First-principles data

| Crystal | System | Functional | Remark | Result |
|---|---|---|---|---|
| gaseous 1-C4F8 | name: octafluoro-1-butene | G0W0@ωB97X-D3(BJ)//ωB97X-D3(BJ) | - | binding energy of occupied level 7 (counted from the highest, with levels of like energy grouped) 17.3 eV; binding energy of occupied level 8 (counted from the highest, with levels of like energy grouped) 17.6 eV; binding energy of occupied level 9 (counted from the highest, with levels of like energy grouped) 19.4 eV; binding energy of occupied level 10 (counted from the highest, with levels of like energy grouped) 19.5 eV; binding energy of occupied level 11 (counted from the highest, with levels of like energy grouped) 19.9 eV |
| gaseous Ir(EtCp)2 | name: bis(ethylcyclopentadienyl)iridium | G0W0@ωB97X-D3(BJ)//ωB97X-D3(BJ) | not checked against measurements | binding energy of occupied level 7 (counted from the highest, with levels of like energy grouped) 8.1 eV; binding energy of occupied level 8 (counted from the highest, with levels of like energy grouped) 8.2 eV; binding energy of occupied level 9 (counted from the highest, with levels of like energy grouped) 8.4 eV; binding energy of occupied level 10 (counted from the highest, with levels of like energy grouped) 9.6 eV; binding energy of occupied level 11 (counted from the highest, with levels of like energy grouped) 10.2 eV; binding energy of occupied level 12 (counted from the highest, with levels of like energy grouped) 10.4 eV |
| gaseous BBr3(SMe2) | name: tribromo(dimethyl sulfide)boron | G0W0@ωB97X-D3(BJ)//ωB97X-D3(BJ) | - | binding energy of occupied level 7 (counted from the highest, with levels of like energy grouped) 13.9 eV; binding energy of occupied level 8 (counted from the highest, with levels of like energy grouped) 14.3 eV; binding energy of occupied level 9 (counted from the highest, with levels of like energy grouped) 15.7 eV; binding energy of occupied level 10 (counted from the highest, with levels of like energy grouped) 16.1 eV; binding energy of occupied level 11 (counted from the highest, with levels of like energy grouped) 16.6 eV; binding energy of occupied level 12 (counted from the highest, with levels of like energy grouped) 17.3 eV |
| gaseous GeCl2(OEt) | name: dichloro(ethoxo)germanium | G0W0@ωB97X-D3(BJ)//ωB97X-D3(BJ) | not checked against measurements | binding energy of occupied level 7 (counted from the highest, with levels of like energy grouped) 12.1 eV; binding energy of occupied level 8 (counted from the highest, with levels of like energy grouped) 12.4 eV; binding energy of occupied level 9 (counted from the highest, with levels of like energy grouped) 12.6 eV; binding energy of occupied level 10 (counted from the highest, with levels of like energy grouped) 13.0 eV; binding energy of occupied level 11 (counted from the highest, with levels of like energy grouped) 13.4 eV; binding energy of occupied level 12 (counted from the highest, with levels of like energy grouped) 13.9 eV |